Simulation summary

- WNb2VO8 (Pm): DFT-PBEsol shortest O–neighbor distance in the first coordination shell 1.907 angstrom, first-shell O bond distance (max.) 2.069 angstrom
- LiO8 (C2/m): PBE+D3(BJ) (remark: doubtful) shortest O–neighbor distance in the first coordination shell 1.244 angstrom
- PbAs2Sb2O9 (I4/mmm): DFT-PBE (remark: doubtful) shortest O–neighbor distance in the first coordination shell 1.733 angstrom
- HfTi2VO8 (Pm): DFT-r2SCAN (remark: doubtful) shortest O–neighbor distance in the first coordination shell 1.798 angstrom
- β-hafnium molybdate (C2/c): DFT-PBEsol shortest O–neighbor distance in the first coordination shell 1.692 angstrom, first-shell O bond distance (max.) 2.393 angstrom
- WTiO4 (Cmmm), ε_biax = -1.5% in the (100) plane: DFT-PBEsol (remark: doubtful) shortest O–neighbor distance in the first coordination shell 1.950 angstrom
- Mn5SbO12 (C2/m): PBE+D3(BJ) shortest O–neighbor distance in the first coordination shell 1.937 angstrom, first-shell O bond distance (max.) 2.025 angstrom
- Mn5O8 (C2/m): DFT-PBEsol (remark: doubtful: this method may have relaxed the cell to another structure than the given one) shortest O–neighbor distance in the first coordination shell 1.860 angstrom, first-shell O bond distance (max.) 2.079 angstrom
- Ta2NbVO10 (Pm): DFT-r2SCAN shortest O–neighbor distance in the first coordination shell 1.601 angstrom, first-shell O bond distance (max.) 2.211 angstrom
- ScInSi2O7 (C2): DFT-PBEsol shortest O–neighbor distance in the first coordination shell 1.621 angstrom, first-shell O bond distance (max.) 1.647 angstrom
- WReO6 (P4/mmm), ε_biax = -1.2% in the (001) plane: DFT-PBE (remark: doubtful) shortest O–neighbor distance in the first coordination shell 1.876 angstrom
- HfTiV2O8 (Pm): DFT-PBEsol shortest O–neighbor distance in the first coordination shell 1.713 angstrom, first-shell O bond distance (max.) 2.076 angstrom
- Ba2TaSnO6 (P4/mmm), ε_biax = +1.5% in the (001) plane: DFT-PBEsol (remark: doubtful: the k-mesh, or the interpolation on it, may be too coarse) shortest O–neighbor distance in the first coordination shell 1.988 angstrom, first-shell O bond distance (max.) 2.124 angstrom
- Ta3VO10 (Pm): DFT-PBEsol shortest O–neighbor distance in the first coordination shell 1.762 angstrom, first-shell O bond distance (max.) 2.185 angstrom
- AuCr2GaO4 (C2/m): DFT-PBEsol (remark: not the ground state) shortest O–neighbor distance in the first coordination shell 1.950 angstrom, first-shell O bond distance (max.) 2.127 angstrom
- YLuTa2O8 (P2): DFT-PBEsol shortest O–neighbor distance in the first coordination shell 1.874 angstrom, first-shell O bond distance (max.) 1.986 angstrom
- ZrOHCl (Pmm2): DFT-PBE (remark: doubtful) shortest O–neighbor distance in the first coordination shell 0.991 angstrom, first-shell O bond distance (max.) 0.991 angstrom
- m-hafnia, under uniaxial strain of +1.5% in the [100] direction: DFT-PBE (remark: doubtful) shortest O–neighbor distance in the first coordination shell 2.066 angstrom
- dipotassium tungstate (C2/m): DFT-PBEsol shortest O–neighbor distance in the first coordination shell 1.784 angstrom, first-shell O bond distance (max.) 1.786 angstrom
- TiIr3O8 (C2/m): DFT-PBEsol shortest O–neighbor distance in the first coordination shell 1.955 angstrom, first-shell O bond distance (max.) 2.016 angstrom
- Nb3WO8 (C2/m): DFT-r2SCAN shortest O–neighbor distance in the first coordination shell 1.952 angstrom, first-shell O bond distance (max.) 2.096 angstrom
- Ga3AlO6 (Cm): DFT-PBE shortest O–neighbor distance in the first coordination shell 1.855 angstrom, first-shell O bond distance (max.) 2.098 angstrom
- layered Li2MnO3 (C2/m): DFT (LDA) shortest O–neighbor distance in the first coordination shell 1.873 angstrom, first-shell O bond distance (max.) 2.106 angstrom
- Ga3AsP2O12 (C2): DFT-r2SCAN shortest O–neighbor distance in the first coordination shell 1.528 angstrom, first-shell O bond distance (max.) 1.840 angstrom